First-principles data

According to HSE06, cubic CoNbTaTi (No. 216) has a ν_VRH of 0.335, a polycrystalline longitudinal elastic wave velocity vl of 5.129 km s⁻¹, an aggregate shear-wave velocity VS of 2.556 km s⁻¹ and a Debye temperature from elastic constants of 344.6 K.

At the r2SCAN+D3(BJ) level, Rn (Fm-3m) (started as fcc) shows a ν_VRH of 0.250.

At the r²SCAN level, tetragonal In2Rh (No. 140) (remark: doubtful) shows a ν_VRH of 0.111.

According to r²SCAN, cubic AlHf3 (No. 223) (in the unit cell of Nb3Al) has a ν_VRH of 0.315, a polycrystalline longitudinal elastic wave velocity vl of 4.718 km s⁻¹, an aggregate shear-wave velocity VS of 2.454 km s⁻¹ and a Debye temperature from elastic constants of 315.4 K.

According to HSE06, cubic PdFr2F6 (No. 225) has a ν_VRH of 0.333, a polycrystalline longitudinal elastic wave velocity vl of 2.039 km s⁻¹, an aggregate shear-wave velocity VS of 1.020 km s⁻¹ and a Debye temperature from elastic constants of 120.8 K.

According to HSE06, cubic NbCsCl6 (No. 216) has a ν_VRH of 0.358, a polycrystalline longitudinal elastic wave velocity vl of 1.591 km s⁻¹, an aggregate shear-wave velocity VS of 0.747 km s⁻¹ and a Debye temperature from elastic constants of 74.98 K.

According to HSE03, cubic AuMo3 (No. 223) has a ν_VRH of 0.397, a polycrystalline longitudinal elastic wave velocity vl of 5.197 km s⁻¹, an aggregate shear-wave velocity VS of 2.147 km s⁻¹ and a Debye temperature from elastic constants of 289.2 K.

At the LDA+U level, Cs2KCrF6 (Fm-3m) shows a ν_VRH of 0.299, a polycrystalline longitudinal elastic wave velocity vl of 4.211 km s⁻¹, an aggregate shear-wave velocity VS of 2.255 km s⁻¹ and a Debye temperature from elastic constants of 293.1 K.

At the PBEsol level, cubic perovskite BaMoO3 (Pm-3m) shows a ν_VRH of 0.277, a polycrystalline longitudinal elastic wave velocity vl of 6.781 km s⁻¹, an aggregate shear-wave velocity VS of 3.767 km s⁻¹ and a Debye temperature from elastic constants of 531.8 K.

At the r²SCAN level, CaO shows a ν_VRH of 0.216, a polycrystalline longitudinal elastic wave velocity vl of 8.227 km s⁻¹, an aggregate shear-wave velocity VS of 4.952 km s⁻¹ and a Debye temperature from elastic constants of 678.1 K. Measurements on it find a Poisson's ratio of 0.212 (rock salt, 298 K, Hill average of single-crystal constants, ultrasonic pulse), a longitudinal speed of sound of 8.12 km/s (298 K), a transverse speed of sound of 4.92 km/s (rock salt, 298 K, Hill average of single-crystal constants, ultrasonic pulse) and a Debye temperature of 671 K (300 K, from elastic constants).

At the PBEsol level, cubic VSi (No. 198) shows a ν_VRH of 0.295, a polycrystalline longitudinal elastic wave velocity vl of 7.864 km s⁻¹, an aggregate shear-wave velocity VS of 4.243 km s⁻¹ and a Debye temperature from elastic constants of 600.9 K.

According to r²SCAN, cubic SnCdLi2 (No. 216) has a ν_VRH of 0.246.

According to BEEF-vdW, cubic In2CaO4 (No. 227) has a ν_VRH of 0.351, a polycrystalline longitudinal elastic wave velocity vl of 5.609 km s⁻¹, an aggregate shear-wave velocity VS of 2.687 km s⁻¹ and a Debye temperature from elastic constants of 365.1 K.

According to optB88-vdW, KTaO3 (Pm-3m) (started as Pm-3m) has a ν_VRH of 0.229, a polycrystalline longitudinal elastic wave velocity vl of 7.269 km s⁻¹, an aggregate shear-wave velocity VS of 4.311 km s⁻¹ and a Debye temperature from elastic constants of 605.4 K. When KTaO3 (Pm-3m) is measured, the Poisson's ratio is 0.27 and the Debye temperature is 594 K (cubic perovskite, from elastic constants, low-temperature limit).

At the PBEsol level, rock-salt ZnO (Fm-3m) shows a ν_VRH of 0.336, a polycrystalline longitudinal elastic wave velocity vl of 6.371 km s⁻¹, an aggregate shear-wave velocity VS of 3.168 km s⁻¹ and a Debye temperature from elastic constants of 496.2 K. As measured, ZnO (P63mc) has a transverse speed of sound of 2.945 km/s (300 K). As measured, ZnO (wurtzite, P63mc) has a Poisson's ratio of 0.35 (single crystal, average computed from measured stiffnesses) and a Debye temperature of 416 K (calorimetric, low-temperature limit). As measured, ZnO (zincite, P63mc) has a longitudinal speed of sound of 6.4 km/s.

At the LDA level, inverse Heusler CoFe2Ge shows a ν_VRH of 0.348, a polycrystalline longitudinal elastic wave velocity vl of 6.232 km s⁻¹, an aggregate shear-wave velocity VS of 3.009 km s⁻¹ and a Debye temperature from elastic constants of 455.0 K.